{"compound": "α-cristobalite SiO2(101) with 4.9 single silanols per nm²", "system": "reaction Mg-O-H* + AlMe3 → Mg-O-AlMe2* + CH4 (next cycle's ligand exchange; following O-H* + MgCp2 → O-Mg(C5H5)* + CpH and then O-Mg(C5H5)* + H2O → O-Mg(OH)* + CpH; the grafted Mg is bonded to two O and one OH of the surface), 1.63 nm² cell", "method": "r2SCAN+rVV10", "remark": "the reference surface relaxed to a lower form; the starting fragment isn't quite the equation's; the surface rearranged as it relaxed", "new Al-O bond length in the product [Å]": 1.68}
{"compound": "GaN with dual cation substitution by Zn (16.7%) and Zr (16.7%) in the layered-hexagonal (h-BN-type) phase, layers held planar", "system": "in-plane cell vectors of the wurtzite phase's (0001) plane scaled by +2% biaxial strain, one special quasi-random Ga32Zn8Zr8N48 cell", "method": "GGA-PBEsol", "remark": "the same calculation in HSE06 missed its lab check", "calculated band gap (counting any defect levels) [eV]": 1.2}
{"compound": "a shorted capacitor of tetragonal (P4mm) BaTiO3 (001) between VN(001) electrodes", "system": "16 cation planes thick, ending in TiO2 below and BaO above, rock-salt VN strained to fit the film, abrupt single-domain model, polarized away from the top interface", "method": "spin-polarized r2SCAN+rVV10 on geometries relaxed without spin", "remark": "the same calculation in HSE06 missed its lab check; carriers spilled into the film in r2SCAN+rVV10, so barriers and fields reflect a pinned band edge, not the interface", "Schottky barrier for electrons Φ_Bn (P away from the contact) [eV]": -0.39, "n-type Schottky barrier with polarisation pointing towards the interface [eV]": -0.08, "Φ_p (P pointing away from the interface) [eV]": 2.63, "Φ_p (P pointing toward the interface) [eV]": 2.32}
{"compound": "a-InGaZnO (In:Ga:Zn = 2:3:1)", "system": "O atom (bonded to 3 In; to 3 In and 1 Zn without the defect; 2.33 Å from the defect) at an O vacancy (charge +2; the missing O was bonded to 4 In; nearest metals In at 2.0 Å, In at 2.3 Å, In at 2.3 Å, In at 2.4 Å and Ga at 3.8 Å)", "method": "r²SCAN", "remark": "not checked against measurements; a learned potential made the glass; includes a lasting rearrangement of the glass; without the cell's charged background, about 0.2 eV higher per unit of positive charge; with the core hole its sign may differ", "O 1s XPS binding energy shift (initial-state approximation) referenced to the mean of all O sites in the defect-free film [eV]": 0.05, "initial-state ΔBE(O 1s) vs. the same atom without the defect [eV]": 0.20}
{"compound": "interstitial Nb inside the layer in free-standing monolayer 2H-MoS2", "method": "rev-vdW-DF2", "remark": "the same atoms are lower as another defect; not checked against measurements", "binding energy of the free neutral atom to the sheet (positive if bound) [eV]": 3.14}
{"compound": "GeO2/Ge(001)", "system": "O atom (bonded to 2 Ge at 1.76 Å with an angle of 125°; 4.2 Å from the defect's centre; 5.0 Å into the amorphous GeO2 from the interface) at a Ge dangling bond (backed by three O) (charge -1; 3.4 Å into the amorphous GeO2 from the interface) in a stack", "method": "HSE06 ΔSCF", "remark": "atoms' shifts narrowly missed their lab check; one small model of the interface", "O 1s chemical shift from the average binding energy in the bulk-like region of the amorphous GeO2 in the absence of the defect [eV]": -0.46}
{"compound": "polar orthorhombic hafnia", "space_group": "#29", "system": "La_Hf-F_O pair, charge +1, spin 1/2, on the O site with 3 Hf at a mean 2.10 Å, about C1 symmetry, nucleus: La with 7 O at 2.29 to 2.97 Å and 1 F at 2.46 Å, part of the defect, 2.31 Å from the atom with the most spin", "method": "r2SCAN on HSE06 geometries", "remark": "a lower, rearranged state exists; the electron may be partly the host's own", "spin-up minus spin-down electron count in the atom's Voronoi cell [electrons]": 0.034}
{"compound": "an As vacancy near the interface of HfO2 on Ga-terminated GaAs(001)", "system": "1.8 Å into the GaAs from interface 1, the upper cation-terminated (001) face of GaAs against HfO2, at a site bonded to 4 Ga", "method": "HSE", "remark": "one site in one model; includes a wider rearrangement of the stack; not converged with the cell's size; this method missed its lab check", "effective correlation energy U for defect charge q = -1 [eV]": 0.80}
{"compound": "Ti2AlC", "space_group": "#194", "system": "Cl_i, p(HCl) = p(H2) = 1 bar, assuming no compound formation", "method": "PBEsol on rescaled r2SCAN geometries", "remark": "not checked against measurements", "log₁₀ c_eq (dissolved Cl atoms per host atom, T = 100 °C)": -26.3, "log₁₀ c_eq (dissolved Cl atoms per host atom, T = 400 °C)": -17.1, "log₁₀ c_eq (dissolved Cl atoms per host atom, T = 800 °C)": -12.7}
{"compound": "an intermediate of the gas-phase ligand exchange MoO2F2 + TiCl4 → MoO2ClF + TiCl3F", "system": "singlet, with both the old and the new bonds", "method": "r2SCAN-D4//ωB97X-D3(BJ)", "remark": "not checked against measurements", "enthalpy minus the summed enthalpies of the isolated reactants, all at 298 K [kJ mol⁻¹]": -17.2}
{"compound": "regular Si-O bond near the interface of HfO2/nitrided SiO2 on Si(001)", "system": "1.4 Å into the amorphous SiO2 from interface 2, the first interface of SiO2 with HfO2, total charge 0, reaction: among the atoms of Si-O + a free H atom, a step that breaks Hf-O and Hf-O and forms Hf-O, Hf-O, Hf-O and O-H", "method": "RPBE + transition-state theory with a kT/h prefactor", "remark": "one path at one site in one model; a more direct path may be much lower; the path may cross electronic states; may include a change elsewhere in the stack; not checked against measurements", "log10 k_f (k_f in s⁻¹, ZPE-corrected) at 125 °C": -0.1, "log10 k_f (k_f in s⁻¹, ZPE-corrected) at 400 °C": 5.5}
{"compound": "aqueous-phase oxidation of the Ge-Ge bond of Ge(GeH3)2(OH)-GeH3 (Ge cluster model) by H2O2 + HF", "system": "stepwise oxidation mechanism, with 3 additional explicit waters, etchant as a preformed complex at 1 M", "method": "PBE0-D3(BJ)/SMD//B3LYP-D4", "remark": "this method missed its lab check; the change with temperature is unreliable; ωB97M-V's barriers for Ge and SiGe are far above those from measured etch rates", "log10 of the Eyring rate constant per bond (s⁻¹) at 80 °C and 1 M preassociated etchant": -7.4}
{"compound": "Mo(110) with no preadsorbed species", "system": "band of the skeletal bend at CH bonded to two C and O (mixed with the rock of CH3 bonded to C; one mode per cell) at the reacting site after the step AlMe2(OiPr) → AlMe(OiPr)* + Me*, simulation cell of 1.1 nm²", "method": "GGA-PBEsol", "remark": "such values missed their lab check in r2SCAN+rVV10; the product may have lower forms", "band position (harmonic approximation) [1/cm]": 368}
{"compound": "alpha-aluminum oxide", "system": "La_Al-Ga_Al pair, defect charge of -2", "method": "r²SCAN", "q_Bader(O) for one atom 3.0 Å from the defect center [e]": -1.65, "q_Bader(O) for one atom 3.1 Å from the defect center [e]": -1.63, "q_Bader(O) for one atom 3.3 Å from the defect center [e]": -1.68, "average partial charge from Bader analysis of 2 oxygen atoms 3.5 Å away from the defect center [e]": -1.61, "q_Bader(O) for one atom 3.7 Å from the defect center [e]": -1.64, "q_Bader(O) for one atom 3.9 Å from the defect center [e]": -1.67}
{"compound": "biaxially strained H-covered Si(001)-(2×1), ε = +1.5%", "system": "neutral N atom on Si's site, surface supercell of 2.44 nm²", "method": "rev-vdW-DF2//r2SCAN+rVV10", "remark": "r2SCAN+rVV10 missed its lab check; includes a rearrangement of the surface", "surface-layer segregation energy, referenced to the ninth layer, negative if favourable [eV]": -0.85, "E_seg(9→3), inter-row site, negative = favourable [eV]": 0.27, "E(layer 3, under a dimer row) − E(layer 9) [eV]": -0.50, "E(layer 4, between dimer rows) − E(layer 9) [eV]": 0.21, "energy of the atom in the fourth layer under a dimer row relative to the ninth layer [eV]": -0.25, "energy change on moving the atom from the ninth to the sixth layer [eV]": 0.01}
{"compound": "rutile titanium dioxide", "system": "V_Ti, spin state with total moment 2 μB for defect charge 0 and 1 μB for defect charge -1", "method": "DD-r2SCAN", "remark": "one charge is never the lowest (negative U); depends on the cell's size; the host also self-traps holes; such values missed their lab check", "vertical optical transition energy for hole ionization at q = 0 [eV]": 3.07}
{"compound": "bimolecular gas-phase exchange IrCl3 + SiH(CH3)3 → IrHCl2 + SiCl(CH3)3", "method": "ωB97X-D3(BJ)", "Ir–Cl bond distance (reacting bond, first reactant) [Å]": 2.18, "Mayer's bond order for the reacting iridium-chlorine bond in the first-listed reactant": 1.14, "Hirshfeld stockholder charge of the first reactant's iridium atom [e]": 0.28, "length of the reacting Si–H bond in the second reactant [Å]": 1.49, "Mayer's bond order for the reacting silicon-hydrogen bond in the second-listed reactant": 0.94, "Hirshfeld atomic charge q(Si) in the second reactant [e]": 0.36}
{"compound": "bilayer of a-HfO2 on top of a-InGaZn4O7", "system": "interstitial H (charge +1; 1.8 Å into the amorphous HfO2 from the interface; nearest its centre are H at 0.0 Å, O at 1.0 Å and O at 1.7 Å) in a stack", "method": "PBEsol on HSE06 geometries", "remark": "atoms' shifts narrowly missed their lab check; one small model of the interface", "defect-induced Hf 4f core-level binding energy shift (initial-state approximation, single atom at 2.6 Å from the defect centre, higher-valued of 2 groups there) [eV]": 0.50, "mean initial-state O 1s core-level shift (CLS) in binding energy due to the defect for 2 atoms at 2.7 Å from its centre [eV]": 0.15, "initial-state shift in the 4f binding energy of one hafnium atom caused by the defect centered 2.7 Å away [eV]": 0.21, "initial-state shift in the 4f binding energy of one hafnium atom caused by the defect centered 2.8 Å away [eV]": 0.06, "mean initial-state O 1s core-level shift (CLS) in binding energy due to the defect for 2 atoms at 3.1 Å from its centre [eV]": 0.19, "initial-state shift in the 2p binding energy of one zinc atom caused by the defect centered 3.1 Å away [eV]": 0.14}
{"compound": "a-InGaZnO (In:Ga:Zn = 4:1:1)", "system": "O atom (neighbours In at 2.03 Å (which has 4 O), Zn at 2.07 Å (5 O), In at 2.08 Å (5 O); 2.81 Å from the defect) at an O vacancy (charge 0; the missing O was bonded to 4 In; nearest metals In at 2.0 Å, In at 2.1 Å, In at 2.5 Å, In at 2.7 Å and Ga at 3.4 Å)", "method": "LAK with a full core hole on r2SCAN geometries", "remark": "such values missed their lab check; a learned potential made the glass", "E_onset(with defect) − E_onset(without defect) for the same atom's O K-edge absorption [eV]": -0.54, "O K-edge NEXAFS centroid shift referenced to the same atom without the defect [eV]": -0.04}
{"compound": "a-InGaZnO (In:Ga:Zn = 1:4:1)", "system": "O atom (bonded to 2 In and 2 Ga; 2.65 Å from the defect) at an O vacancy with one H 3.1 Å away (charge -1; as H on metal; the missing O was bonded to 3 Ga; the metals nearest to the vacant site are Ga at 1.6 Å, Ga at 2.3 Å, Ga at 2.6 Å, Ga at 3.0 Å and Zn at 3.2 Å)", "method": "r²SCAN", "remark": "such values missed their lab check; a learned potential made the glass; it may ionize in a larger cell; metals trap two of the electrons, and in HSE06 such forms are almost never as stable as charge +1; includes a lasting rearrangement of the glass", "¹⁷O quadrupole coupling constant (C_Q) [MHz]": 2.54, "EFG asymmetry parameter η": 0.79}
{"compound": "elementary step HCOOH* → HCOO* + H* on the Ru(0001) surface precovered by 1.9 chd nm⁻²", "system": "1.59 nm² cell, chd: 1,3-cyclohexadiene", "method": "RPBE//rev-vdW-DF2", "intrinsic activation energy of the surface step, from the adsorbed reactant [eV]": 0.26, "transition-state energy relative to the separately adsorbed products [eV]": 1.29}
{"compound": "dissociative electron capture by gaseous WClBr4 to give WClBr3⁻ and atomic bromine", "method": "CCSD(T)//ωB97X-D3(BJ)", "remark": "not checked against measurements; a large triples correction", "thermodynamic energy threshold E_thr at 0 K [eV]": -0.34}
{"compound": "GaN with dual cation substitution by Ca (16.7%) and Ti (16.7%) in the layered-hexagonal (h-BN-type) phase, layers held planar", "system": "in-plane cell vectors of the wurtzite phase's (0001) plane scaled by +2% biaxial strain, one special quasi-random Ga32Ca8Ti8N48 cell", "method": "LDA", "remark": "not checked against measurements", "total energy difference with respect to the wurtzite-phase film [meV per formula unit]": 265.0}
{"compound": "a-In-Zn-O (cation ratio In:Zn = 1:3)", "system": "Zn atom (bonded to 5 O; 3.68 Å from the defect) at an O vacancy with one H 2.4 Å away (charge -1; as H on metal; the missing O was bonded to 1 In and 3 Zn; the metals nearest to the vacant site are In at 1.7 Å, Zn at 1.8 Å, Zn at 2.0 Å, Zn at 2.3 Å and In at 3.3 Å)", "method": "r²SCAN", "remark": "such values missed their lab check; a learned potential made the glass; it may ionize in a larger cell; metals trap two of the electrons, and in HSE06 such forms are almost never as stable as charge +1", "⁶⁷Zn quadrupolar coupling constant C_Q [MHz]": 11.7, "EFG asymmetry parameter η": 0.63}